Compound  System  Method  Remark  ¹¹⁵In C_Q [MHz]
amorphous InGaZnO4 (cooled at 3 K/ps)  In atom (bonded to 6 O; to 5 O without the defect; 3.51 Å from the defect) at an O vacancy (charge +2; the missing O was bonded to 2 In, 1 Ga and 1 Zn; nearest metals In at 2.0 Å, Zn at 2.1 Å, Ga at 2.3 Å, In at 2.8 Å and In at 2.8 Å)  HSE06 on r2SCAN geometries  such values missed their lab check, which had only other elements; a learned potential made the glass; includes a lasting rearrangement of the glass  240